First-principles data

- amorphous SiO2 with one added Ga atom, charge state q = 0, lowest-energy site per supercell, averaged over supercells: PBEsol on r2SCAN geometries (remark: not checked against measurements; a learned potential made the glass) formation energy with μ_Ga = E(bulk Ga) 2.66 eV, incorporation energy relative to an isolated Ga atom -0.40 eV
- tungsten disilicide (No. 139), boron trapped by the silicon vacancy, vacancy creation plus B insertion beside 5 Si and 5 W, B2H6 dissociating to supply B and give off H2, removed Si at the pure element's chemical potential: DFT-r2SCAN (remark: not checked against measurements; vacancy energies converge slowly with the cell's size in this crystal) solution energy E_sol excluding zero-point energy 1.58 eV, heat of solution with zero-point correction 1.19 eV
- dimolybdenum carbide (No. 60), Cu atom occupying a Mo lattice site, Δμi ≤ 0 and vacancy E_f ≥ 0 as the only bounds on the rich limits, no limits from other compounds: PBEsol on r2SCAN geometries (remark: not checked against measurements) dissolution energy of Cu from bulk Cu (Mo-rich) 1.81 eV, dissolution energy of Cu from bulk Cu (C-rich) 1.50 eV
- amorphous TiO2 with one added Mo atom, in charge state +6, EF = (E_VBM + E_CBM)/2, averaged over the most favourable site per cell: r2SCAN+rVV10 on r2SCAN geometries (remark: not checked against measurements; a learned potential made the glass) formation energy with μ_Mo = E(bulk Mo) -5.21 eV, incorporation energy relative to an isolated Mo atom -11.20 eV
- amorphous Zn2SiO4 with one added Ru atom, charge state q = 0, lowest-energy site per supercell, averaged over supercells: DD-PBE0 on r2SCAN geometries (remark: not checked against measurements; a learned potential made the glass) incorporation energy relative to an isolated Ru atom -2.31 eV
- tantalum disilicide (No. 180), Ni atom occupying a Ta lattice site: DFT-r2SCAN (remark: not checked against measurements) solution energy of Ni relative to bulk Ni and bulk Ta 2.47 eV
- an extra Ga atom in porous organosilicate glass (SiCOH) with two methyl groups to three Si, charge 0, mean over cells' lowest sites: DD-PBE0 on r2SCAN geometries (remark: not checked against measurements; the glass is a bond-switching model) incorporation energy relative to an isolated Ga atom -0.19 eV
- Si32P4O74 model of phosphosilicate glass with one phosphorus atom per eight silicon atoms, one H2O molecule, at the minimum-energy site of one simulation cell, centre 2.3 Å from the closest atom of the guest-free glass, closest contact H···O = 2.00 Å: PBE0-D3(BJ) on r2SCAN+rVV10 geometries (remark: not checked against measurements; the glass is a bond-switching model) energy of solution from the gas phase (negative if energetically favourable) -0.52 eV